DFT results

| crystal | symmetry | functional | result |
|---|---|---|---|
| P2TeO7 | P-1 | r²SCAN | stiffness matrix element C24 -9.4 GPa; stiffness matrix element C25 6.5 GPa; stiffness matrix element C26 -17.8 GPa; stiffness matrix element C34 -19.3 GPa; stiffness matrix element C35 6.9 GPa; stiffness matrix element C36 -9.0 GPa |
| C16H16O2S | P-1, no. 2 | r²SCAN+rVV10 | stiffness matrix element C11 24.6 GPa; stiffness matrix element C12 6.7 GPa; stiffness matrix element C13 7.0 GPa; stiffness matrix element C22 28.5 GPa; stiffness matrix element C23 12.3 GPa; stiffness matrix element C33 22.2 GPa |
| CuInHfSe3 | Cmcm | r²SCAN | stiffness matrix element C11 102 GPa; stiffness matrix element C12 20.8 GPa; stiffness matrix element C13 14.3 GPa; stiffness matrix element C22 49.2 GPa; stiffness matrix element C23 17.4 GPa; stiffness matrix element C33 121 GPa |
| Cs2PdAs2 | Cmcm | r²SCAN+rVV10 | stiffness matrix element C11 37.1 GPa; stiffness matrix element C12 16.8 GPa; stiffness matrix element C13 8.1 GPa; stiffness matrix element C22 30.0 GPa; stiffness matrix element C23 21.7 GPa; stiffness matrix element C33 45.7 GPa |